O dangling bond (backed by one Si) near the interface of SiO2 on Si0.75Ge0.25(001) strained to Si, 5.4 angstroms inside the SiO2 (amorphous) from interface 1 by r2SCAN meta-GGA (remark: one site in one model; shallow levels aren't counted) -> defect charge q stable over the whole Si0.75Ge0.25 bandgap -1 e
Si dangling bond (backed by two Ge and one Si) with added O near the interface of HfO2/SiO2 on Si0.75Ge0.25(001) strained to Si, 0.6 Å inside Si0.75Ge0.25 from its lower (001) interface with SiO2 (interface 4) by HISS (remark: one site in one model; shallow levels aren't counted; a lower structure may be missing; the passivant also bonds to other atoms) -> defect charge q stable over the whole Si0.75Ge0.25 bandgap -1 e